| Compound | System | Method | Remark | Result |
|---|---|---|---|---|
| InGaZnO4 (amorphous, quench rate = 3 K/ps) | O atom (neighbours Ga at 1.84 Å (which has 4 O), Ga at 1.86 Å (4 O), In at 2.19 Å (5 O)), sample 2, generated by quenching, no defect introduced, smeared by 1 eV, energy axis anchored to the peak position measured for ZnO | r2SCAN with a full core hole | such values missed their lab check; a learned potential made the glass | onset of the O K-edge absorption (where the cross-section reaches 0.25 Mb) 532.40 eV; centroid of the O K-edge absorption (over 528 to 548 eV) 538.58 eV; peak energy of the O K-edge absorption (1st of 3 peaks) 534.3 eV; peak energy of the O K-edge absorption (2nd of 3 peaks) 544.5 eV; peak energy of the O K-edge absorption (3rd of 3 peaks) 547.2 eV |
| amorphous phase of In-Ga-Zn-O with 1:3:6 cation stoichiometry | O atom (neighbours Ga at 1.84 Å (which has 4 O), Zn at 1.93 Å (4 O), Zn at 1.97 Å (4 O), Zn at 2.39 Å (5 O)), sample 1, generated by quenching, no defect introduced, smeared by 1 eV, energy axis anchored to the peak position measured for ZnO | r2SCAN with half a core hole | such values missed their lab check; a learned potential made the glass | onset of the O K-edge absorption (where the cross-section reaches 0.25 Mb) 532.53 eV; centroid of the O K-edge absorption (over 528 to 548 eV) 538.85 eV; peak energy of the O K-edge absorption (1st of 2 peaks) 535.3 eV; peak energy of the O K-edge absorption (2nd of 2 peaks) 537.9 eV |
| amorphous phase of In-Ga-Zn-O with 4:2:3 cation stoichiometry | O atom (neighbours Zn at 1.95 Å (which has 5 O), In at 2.04 Å (5 O), In at 2.12 Å (6 O); 2.78 Å from the defect) at an O vacancy (charge 0; the missing O was bonded to 4 In; nearest metals In at 2.2 Å, In at 2.2 Å, In at 2.4 Å, In at 2.4 Å and In at 3.1 Å), 1 eV smearing, energy calibration from the experimental ZnO peak position | r2SCAN with a full core hole | such values missed their lab check; a learned potential made the glass | onset of the O K-edge absorption (where the cross-section reaches 0.25 Mb) 530.86 eV; centroid of the O K-edge absorption (over 528 to 548 eV) 538.50 eV; peak energy of the O K-edge absorption (1st of 4 peaks) 533.5 eV; peak energy of the O K-edge absorption (2nd of 4 peaks) 536.1 eV; peak energy of the O K-edge absorption (3rd of 4 peaks) 539.0 eV; peak energy of the O K-edge absorption (4th of 4 peaks) 543.3 eV |
| amorphous phase of In-Ga-Zn-O with 1:3:2 cation stoichiometry | O atom (neighbours Ga at 1.81 Å (which has 4 O), Zn at 1.96 Å (4 O), In at 2.11 Å (5 O)), sample 2, generated by quenching, no defect introduced, smeared by 1 eV, energy axis anchored to the peak position measured for ZnO | r2SCAN with a full core hole | such values missed their lab check; a learned potential made the glass | onset of the O K-edge absorption (where the cross-section reaches 0.25 Mb) 532.15 eV; centroid of the O K-edge absorption (over 528 to 548 eV) 538.73 eV; peak energy of the O K-edge absorption (1st of 3 peaks) 534.3 eV; peak energy of the O K-edge absorption (2nd of 3 peaks) 536.0 eV; peak energy of the O K-edge absorption (3rd of 3 peaks) 538.0 eV |